Calculated properties

Fr2ZnSe2 [Ibam], substitutional Ga impurity at the Zn site, substitution level 1/6 | PBEsol (remark: doubtful: the moment doesn't fit the electron count, so bands are partly filled on this k-mesh) | net spin moment of the cell: 0.889 μB | largest spin moment on one atom: 0.181 μB
Ta3In [P4/mmm], (110)-oriented surface, 7.2 Å thick film | r2SCAN+D3(BJ) | density of states within about 0.2 eV of the Fermi level: 0.836 states/eV per atom
KTlAu2Te2 [P-3m1], (11-20) surface, 4.7 Å film | PBEsol | calculated smallest direct gap: 0.355 eV
CoPt3 [Pm-3m], (111)-oriented surface, 8.8 Å thick film | PBEsol+DMFT | calculated band gap: 0.0 eV